First-principles data

Crystal	Space group	Case	Functional	Remark	O 1s core-level shift relative to the same site in the perfect crystal [eV]	O 1s core-level shift with respect to the site-averaged pristine bulk value [eV]
IGZO (InGaZnO4)	P2/m	Ti on the Ga site, Ga and Zn ordered in rows, charge +1, atom: O with 1 Ti at 1.81 Å and 2 Zn at 2.00 Å, 1.8 Å from the defect	PBEsol ΔSCF on r2SCAN geometries	such values missed their lab check	0.39	0.48